crystal, symmetry, case, method, remark, result
NbVRu3Si2, "R3m, #160", +1% (0001) biaxial strain, r2SCAN, -, εzz (z normal to the (0001) plane) -0.821 %
CrGaF6, "R-3, #148", -, PBEsol, -, ΔEf -2.62 eV/atom
CZGeSe (Cu2ZnGeSe4), "I-4, #82", -, HSE06, -, ΔEf -0.50 eV/atom
NbNi2Pt3Al2, "P3m1, #156", -, PBEsol, -, V/N 14.2 Å³ per atom
Mg2Al2Se5, P-3m1, at 2 GPa, rev-vdW-DF2, -, V/N 22.4 Å³ per atom
Pt3In, "I4/mmm, #139", -, r2SCAN, -, electronic DOS in a window of about ±0.2 eV centered on the Fermi energy 0.832 states/eV per atom; mean Fermi speed 3.631 10⁵ m/s; Voigt–Reuss–Hill shear modulus 51.94 GPa; Young's modulus (Voigt–Reuss–Hill average) 144.1 GPa; C11 263.8 GPa; C12 176.7 GPa
Zr4SnS10, "C2/m, #12", constrained to the Zr4SnSe10 lattice, r2SCAN+D3(BJ), -, mean nearest-neighbour distance 2.571 angstrom; S-site bond length averaged over the 3 nearest neighbours 2.601 angstrom
Sc3TiSn2N2, "P3m1, #156", -, PET-OMat-S (machine-learned potential), -, bulk modulus B 111 GPa
Ti5Co6Cu, Immm, +1.5% uniaxial strain along [001], MACE-MPA-0 (machine-learned potential), -, V/N 12.9 Å³ per atom
Na2RuBr6, "R-3, #148", -, rev-vdW-DF2, -, max. atomic spin moment ms 1.348 Bohr magnetons
Sc8AsP3Sb4, "I4/mmm, #139", -, r2SCAN, -, unit cell dimension a 7.973 angstrom; unit cell dimension c 11.29 angstrom; density 4.695 g/cc; mean nearest-neighbour distance 2.806 angstrom
VTaSe4, "P2/c, #13", -, HSE06, doubtful, ΔEf -0.83 eV/atom
Y2Pt3PdAl2, "P3m1, #156", -, PBEsol+DMFT, -, largest long-lived d-shell local moment in the paramagnetic state 0.000 Bohr magnetons; max. d-shell μ_inst 0.716 Bohr magnetons; m*/m_band 1.001
AuAlO2, "I-42d, #122", -, PBEsol, -, V/N 12.7 Å³ per atom
Ta5CN4, "R-3m, #166", -, HSE06, -, calculated band gap 0.00 eV
Na2LaRuO6, Fm-3m, -, PBEsol, -, lowest q = 0 optical phonon frequency ν_opt (minus sign if imaginary) -139.8 cm^-1